DFT results

Within rev-vdW-DF2, CoI* on Co/Si-terminated CoSi(100) is found to have a minimum adsorbate–surface Co–Si distance of 2.18 Å, a minimum Co(ads)-Co(surf) bond distance of 2.48 Å, a minimum adsorbate–surface I–Co distance of 2.60 Å and a d(Co–I) in the adsorbate of 2.52 Å.
Within rev-vdW-DF2, Co(CH3CH(CH3)NCHCNCH(CH3)CH3)(iPr-dad) adsorbed on Si-terminated CoSi2(111) (iPr-dad: 1,4-diisopropyl-1,4-diazabutadiene) (remark: close to its periodic image, so may depend on the cell's size) is found to have a minimum adsorbate–surface Co–Si distance of 2.23 Å, a minimum Co(ads)-Co(surf) bond distance of 2.52 Å, a minimum adsorbate–surface N–Si distance of 1.74 Å, a minimum adsorbate–surface C–Co distance of 1.93 Å, a minimum adsorbate–surface C–Si distance of 2.39 Å and a longest intra-adsorbate C-C bond length of 1.53 Å.